Simulation summary

DyNbO4 in C2/c | DFT (LDA) | largest on-site spin moment 4.883 μ_B
Pt-Sn compound Pt3Sn2 in Pnma, no. 62, (001) facet, t_film = 8.8 Å | DFT-r2SCAN | calculated band gap 0.00 eV
hafnium ruthenium antimonide (HfRuSb) in F-43m, no. 216 | PET-OMat-S (machine-learned potential) | ΔH_f -0.51 eV per atom
LaRu2Si2N in I4/mmm, no. 139 | DFT-PBEsol | mean density of states in a window of roughly ±0.2 eV centred on E_F 0.294 states/eV per atom
SnGeIn4Se8 in R3m, neutral Se vacancy (next to 1 Ge, 2 In and 1 Sn), 28-atom cell, from the pure elements | DFT (LDA) (remark: doubtful: it includes the strain energy of another functional's geometry) | defect formation energy 1.15 eV
barium lanthanum ruthenium oxide (Ba2LaRuO6) in R-3, no. 148, Pb_Ru, substituted fraction x = 1/4 | DFT-PBEsol (remark: not the ground state) | net spin magnetization integrated over the cell 8 μ_B | largest on-site spin moment 1.458 μ_B
E-phase TiNiSi, Ni_Si[0], 24 atoms/cell | DFT-HSE06 | mean density of states in a window of roughly ±0.4 eV centred on E_F 0.399 states/eV per atom
Ca-Pt-Al-Sn compound Ca3PtAl3Sn2 in P-62m, no. 189, (10-10) facet, t_film = 12.5 Å | DFT-PBEsol | mean density of states in a window of roughly ±0.2 eV centred on E_F 0.494 states/eV per atom
lanthanum bismuth sulfide (La3Bi2S) in P-3m1, no. 164, (11-20) facet, t_film = 8.9 Å | r2SCAN+SOC | mean density of states in a window of roughly ±0.2 eV centred on E_F 0.408 states/eV per atom
V-W-Mo compound VW5Mo6 in Immm, no. 71, (001) facet, t_film = 6.6 Å | DFT-HSE06 (remark: doubtful: it includes the strain energy of another functional's geometry) | specific surface energy 3.61 J/m²
In6PSb5 in C2/m, (100) surface, 12.9 Å film | DFT-r2SCAN | mean density of states in a window of roughly ±0.2 eV centred on E_F 0.381 states/eV per atom
yttrium copper arsenide (Y2CuAs2) in P6_3/mmc, no. 194 | PET-MAD-S 1.6 (machine-learned potential) | lowest zone-center optical phonon frequency (negative if imaginary) 64.99 cm^-1
FePt5 in P4/mmm, (110) surface, 3.9 Å film | DFT-HSE06 | calculated band gap 0.00 eV
Ba2MgSeO6 in Fm-3m, no. 225, (110) facet, t_film = 5.6 Å | DFT-HSE06 | mean distance to the closest neighbouring atom 1.982 Å | slab thickness between the outermost nuclei 5.023 Å | separation of the closest pair of atoms 1.695 Å
ScGa2N3 in Cmc21, (010) surface, 8.6 Å film | DFT-r2SCAN | specific surface energy 1.71 J/m²
Pd-Au-Zn compound PdAu2Zn5 in C2/m, no. 12, Pt_Pd, substituted fraction x = 1/4 | DFT-r2SCAN | substitution energy E_sub -0.18 eV